{"compound": "strontium zinc hydride SrZnH₄", "space_group": "I4₁/a", "system": "(114) surface", "method": "DFT (r2SCAN)", "surface energy [J/m²]": 0.44}
{"compound": "yttrium zinc nitride Y₃ZnN", "space_group": "Pnma", "system": "(101) surface", "method": "DFT (r2SCAN)", "surface energy [J/m²]": 1.26}
{"compound": "zirconium telluride Zr₂Te₃", "space_group": "R3̄", "system": "(21̄1̄6) surface", "method": "DFT (r2SCAN)", "surface energy [J/m²]": 0.54}
{"compound": "Ca₄YO₁₀B₃(130) surface", "space_group": "Cm", "method": "r2SCAN+rVV10", "surface energy [J/m²]": 1.22}
{"compound": "DyMgPd intermetallic", "space_group": "P6̄2m", "system": "(0001) surface", "method": "DFT (r2SCAN)", "surface energy [J/m²]": 1.13}
{"compound": "EuGe2-type CaSi₂(011̄1) surface", "method": "r2SCAN+rVV10", "surface energy [J/m²]": 0.82}
{"compound": "indium arsenide InAs", "system": "(100) surface", "method": "DFT (r2SCAN)", "surface energy [J/m²]": 0.75, "measured": "InAs (F-43m): surface energy = 0.43 J/m² (single crystal, (110) face, indentation)"}
{"compound": "LaAg₁₀Al₂ intermetallic", "space_group": "Fmmm", "system": "(010) surface", "method": "DFT (r2SCAN)", "surface energy [J/m²]": 0.94}
{"compound": "NaAuIn₂ intermetallic", "space_group": "Cmcm", "system": "(021) surface", "method": "r2SCAN+rVV10", "surface energy [J/m²]": 0.77}
{"compound": "LiAcBi", "space_group": "P-6m2", "system": "(10-10) surface", "method": "r2SCAN+rVV10", "surface energy [J/m²]": 0.84}
{"compound": "GaZnAgPo₃(512̄) surface", "space_group": "Cm", "method": "r2SCAN+rVV10", "surface energy [J/m²]": 0.34}
{"compound": "Gd₂ICl₅(101) surface", "space_group": "Pm", "method": "DFT (r2SCAN)", "surface energy [J/m²]": 0.08}
{"compound": "BaRhSn₄ intermetallic", "space_group": "Cmcm", "system": "(010) surface", "method": "DFT (r2SCAN)", "surface energy [J/m²]": 0.40}
{"compound": "half-Heusler PtTiGe(331) surface", "space_group": "F4̄3m", "method": "DFT (r2SCAN)", "remark": "may be polar", "surface energy [J/m²]": 2.09}
{"compound": "Ca₂PdGa₇ intermetallic", "space_group": "P4̄m2", "system": "(103) surface", "method": "DFT (r2SCAN)", "surface energy [J/m²]": 0.88}
{"compound": "MnIr₂ intermetallic", "space_group": "Cm", "system": "(201̄) surface", "method": "r2SCAN+rVV10", "surface energy [J/m²]": 2.58}
{"compound": "hafnium tantalum aluminum carbide HfTaAlC", "space_group": "P6₃mc", "system": "(202̄1) surface", "method": "DFT (r2SCAN)", "surface energy [J/m²]": 2.24}
{"compound": "ZnCu₂SiTe₃S(010) surface", "space_group": "Cm", "method": "r2SCAN+rVV10", "surface energy [J/m²]": 0.65}
{"compound": "Tm2S3", "space_group": "Pnma", "system": "(013) surface", "method": "r2SCAN+rVV10", "surface energy [J/m²]": 0.89}
{"compound": "zinc titanium oxide Zn₂Ti₃O₈", "space_group": "P6₃mc", "system": "(101̄3) surface", "method": "DFT (r2SCAN)", "surface energy [J/m²]": 1.00}
{"compound": "hafnium oxide Hf₅O₂", "space_group": "C2/c", "system": "(100) surface", "method": "DFT (r2SCAN)", "surface energy [J/m²]": 2.08}
{"compound": "Pr3Rh7Pd2", "space_group": "R-3m", "system": "(0001) surface", "method": "DFT (r2SCAN)", "surface energy [J/m²]": 1.66}
{"compound": "MgHgSn2As4", "space_group": "I-4", "system": "(103) surface", "method": "r2SCAN+rVV10", "surface energy [J/m²]": 0.72}
{"compound": "TlTeS(101̄) surface", "space_group": "P1", "method": "DFT (r2SCAN)", "surface energy [J/m²]": 0.18}
{"compound": "AuPb₄ intermetallic", "space_group": "Ccce", "system": "(010) surface", "method": "DFT (r2SCAN)", "surface energy [J/m²]": 0.26}
{"compound": "magnesium beryllium tin phosphide MgBeSn₂P₄", "space_group": "I4̄", "system": "(114) surface", "method": "r2SCAN+rVV10", "remark": "may be polar", "surface energy [J/m²]": 1.04}
{"compound": "TaMn₃Pd₁₂ intermetallic", "space_group": "I4/mmm", "system": "(110) surface", "method": "DFT (r2SCAN)", "surface energy [J/m²]": 1.73}
{"compound": "magnesium cadmium telluride Mg₂CdTe₃", "space_group": "Cc", "system": "(010) surface", "method": "DFT (r2SCAN)", "surface energy [J/m²]": 0.33}
{"compound": "Sc₄CO(001) surface", "space_group": "Imma", "method": "DFT (r2SCAN)", "surface energy [J/m²]": 1.27}
{"compound": "thallium tungsten oxide Tl₆WO₁₂", "space_group": "R3̄", "system": "(011̄2) surface", "method": "r2SCAN+rVV10", "surface energy [J/m²]": 0.90}
{"compound": "SrCu2GeS4", "space_group": "P3221", "system": "(0001) surface", "method": "DFT (r2SCAN)", "surface energy [J/m²]": 0.58}
{"compound": "double perovskite BiNaCs₂Cl₆(210) surface", "method": "r2SCAN+rVV10", "surface energy [J/m²]": 0.29}